Formula & Symmetry & System & Theory & Remark & Result & measured \\
\hline
YCl & - & atomically thin sheet & DFT-PBEsol & - & a-axis lattice constant 3.658 Å; average distance from each atom to its closest neighbor 2.743 Å; vertical distance between the top and bottom atoms 6.323 Å; shortest Cl–neighbor distance in the first coordination shell 2.743 Å; distance from Cl to its farthest first-shell neighbor 2.743 Å & - \\
Hf$_2$VN$_3$ & #11 & - & TPSS & - & calculated E$_{gap}$ 0.00 eV & - \\
Ge$_4$STe$_3$ & #6 & uniaxial strain ∥ [001]: -1% & rev-vdW-DF2 & doubtful: the gap is so narrow that the bands may be inverted & average electron effective mass 0.17 m_0 & - \\
Li$_3$Al$_2$As$_2$ & #12 & - & DFT-PBEsol & - & V/N 20.1 Å3/atom & - \\
MgGeSn2O6 & R3 & - & MACE-MPA-0 (machine-learned potential) & - & bulk modulus B$_0$ 126 GPa & - \\
LaPt$_3$B & #191 & (0001) in-plane biaxial strain of +0.8% & DFT-PBE & - & density of states within about 0.2 eV of the Fermi energy 0.424 states/eV per atom; E$_{strained}$ − E$_{unstrained}$ 2.253 meV atom⁻¹; half-trace of the in-plane stress tensor (compression negative) 1.954 GPa & - \\
WC-type TaN & - & - & DFT-r2SCAN & - & formation energy per atom -1.33 eV per atom & TaN (phase not stated): formation enthalpy = -58.2 kcal/mol (298 K) \\
cubic CsO4Cl & F-43m & +1% uniaxial strain along [110], other dimensions held & HSE06@PBE & - & calculated E$_g$^dir 7.189 eV & - \\
NaLiFe2F6 & Amm2 & -2% uniaxial strain along [001] & DFT (LDA) & - & largest single-site spin moment (m$_{max}$) 3.637 μ_B & - \\
TaAl & R-3m & - & DFT-PBE & - & density of states within about 0.2 eV of the Fermi energy 0.634 states/eV per atom; average electron speed at the Fermi level 4.724 10⁵ m/s & - \\
Li$_4$CuCoO$_4$ & #10 & (001) in-plane biaxial strain of +0.5% & DFT-PBE & - & a-axis lattice constant 5.310 Å; cell length b 2.826 Å; lattice constant c 6.659 Å; density ρ 3.700 g/cm3; average distance from each atom to its closest neighbor 1.948 Å; shortest Co–neighbor distance in the first coordination shell 1.901 Å & - \\
MgZn$_4$O$_5$ & #44 & uniaxial strain ∥ [010]: -1.2% & DFT-PBEsol & - & average electron effective mass 0.18 m_0 & - \\
ZrSn$_3$S$_6$Te$_2$ & #8 & +3.6% (001) biaxial strain, out-of-plane dimension fixed & DFT-PBE & - & average distance from each atom to its closest neighbor 2.639 Å; shortest Zr–neighbor distance in the first coordination shell 2.528 Å; distance from Zr to its farthest first-shell neighbor 2.602 Å & - \\
MgZn$_3$O$_4$ & #6 & - & DFT-PBE & - & average electron effective mass 0.21 m_0 & - \\
WMo$_3$S$_3$Se$_5$ & #156 & (0001) in-plane biaxial strain of -1.2% & PBE+D3(BJ) & - & ε$_⊥$ (normal to the (0001) plane) 0.459 % & - \\
Ti2N2O & Cmc21 & - & DFT-HSE06 & - & calculated E$_{gap}$ 3.21 eV & - \\